Computed values

Zr-Co compound ZrCo3 (R-3m, #166), (11-20) face; r2SCAN; specific surface energy 2.31 J/m2
MgVCr2C2 (P63/mmc), (0001) surface; r2SCAN; specific surface energy 1.47 J/m2
SrAg2O2 (I41/amd), (100) surface; r2SCAN; specific surface energy 0.62 J/m2
(102) Ni5SiB2 surface (I4/mcm, #140), spin-restricted; r2SCAN; specific surface energy 2.02 J/m2